According to LAK on r²SCAN geometries, an O atom (neighbours In at 2.08 Å (which has 5 O), Zn at 2.10 Å (5 O), In at 2.13 Å (5 O); 2.58 Å from the defect) at an O vacancy (charge +1; the missing O was bonded to 2 In, 1 Ga and 1 Zn; nearest metals Zn at 1.8 Å, In at 2.0 Å, Ga at 2.1 Å, In at 3.1 Å and Ga at 3.6 Å) in a-InGaZnO4 cooled at a rate of 3 × 10¹² K/s (remark: not checked against measurements; a learned potential made the glass; it may ionize in a larger cell; this form is never the stable one in HSE06) has an A_iso(¹⁷O) of -35.3 MHz, a smallest-magnitude principal value of the ¹⁷O hyperfine tensor of -24.7 MHz, a ¹⁷O hyperfine tensor eigenvalue of second-largest magnitude of -25.1 MHz and a ¹⁷O hyperfine principal value (largest in magnitude) of -56.0 MHz.